DFT results

Q: What does an optimally tuned hybrid (PBE-based, with a spin-orbit correction) give for Zr3SnO8 in I-42m?
A: The computed Eg^dir − Eg (optimally tuned hybrid) is 0.09 eV.

Task: estimate the an optimally tuned hybrid (PBE-based, with a spin-orbit correction) result for BeCdGe2P4 in I-4.
Answer: computed Eg^dir − Eg (optimally tuned hybrid) 0.29 eV

Q: What does an optimally tuned hybrid (PBE-based, with a spin-orbit correction) give for matlockite-type SrClF in P4/nmm?
A: The computed Eg^dir − Eg (optimally tuned hybrid) is 0.00 eV.

Q: What does an optimally tuned hybrid (PBE-based, with a spin-orbit correction) give for CdZnSeS in R3m?
A: The computed Eg^dir − Eg (optimally tuned hybrid) is 0.00 eV.

Task: estimate the an optimally tuned hybrid (PBE-based, with a spin-orbit correction) result for Sr4Ti3O10 in I4/mmm.
Answer: computed Eg^dir − Eg (optimally tuned hybrid) 0.31 eV

Q: What does an optimally tuned hybrid (PBE-based, with a spin-orbit correction) give for ZrGe2O6 in P-31m?
A: The computed Eg^dir − Eg (optimally tuned hybrid) is 0.18 eV.

Q: What does an optimally tuned hybrid (PBE-based, with a spin-orbit correction) give for cubic CdTe?
A: The computed Eg^dir − Eg (optimally tuned hybrid) is 0.00 eV.

Q: What does an optimally tuned hybrid (PBE-based, with a spin-orbit correction) give for Rb2W2O7 in P2_1/c?
A: The computed Eg^dir − Eg (optimally tuned hybrid) is 0.56 eV.

Task: estimate the an optimally tuned hybrid (PBE-based, with a spin-orbit correction) result for Ag2Al2Te3Se in C2.
Answer: computed Eg^dir − Eg (optimally tuned hybrid) 0.00 eV

Task: estimate the an optimally tuned hybrid (PBE-based, with a spin-orbit correction) result for Sr4HfO6 in R-3c.
Answer: computed Eg^dir − Eg (optimally tuned hybrid) 0.00 eV

Q: What does an optimally tuned hybrid (PBE-based, with a spin-orbit correction) give for β-Ga2Se3 in Cc?
A: The computed Eg^dir − Eg (optimally tuned hybrid) is 0.00 eV.

Q: What does an optimally tuned hybrid (PBE-based, with a spin-orbit correction) give for Cu3TaTe2S2 in Cmm2?
A: The computed Eg^dir − Eg (optimally tuned hybrid) is 0.65 eV.

Task: estimate the an optimally tuned hybrid (PBE-based, with a spin-orbit correction) result for BaCu2GeS4 in P3_121.
Answer: computed Eg^dir − Eg (optimally tuned hybrid) 0.01 eV

Task: estimate the an optimally tuned hybrid (PBE-based, with a spin-orbit correction) result for CdIn2S4 in Fd-3m.
Answer: computed Eg^dir − Eg (optimally tuned hybrid) 0.12 eV

Q: What does an optimally tuned hybrid (PBE-based, with a spin-orbit correction) give for alpha-Na2UO4?
A: The computed Eg^dir − Eg (optimally tuned hybrid) is 0.02 eV.

Task: estimate the an optimally tuned hybrid (PBE-based) result for rock-salt CaO in Fm-3m.
Answer: computed Eg^dir − Eg (optimally tuned hybrid) 0.43 eV, tuned fraction of short-range exact exchange 28.1 % and spread of the Wannier function used for tuning 1.14 Å²